We ran DD-PBE0 on HSE06 geometries on Hf on Al's site in wurtzite AlN (P63mc) (charge 0, spin 1/2, about Cs symmetry, nucleus: Al with 4 N at 1.90 to 1.92 Å, 2.98 Å from the atom with the most spin, mean of 2 alike) and found that its quadrupole coupling eQVzz/h of ²⁷Al is -1.78 MHz and its net spin on the atom (in its Voronoi cell) is 0.121 electrons.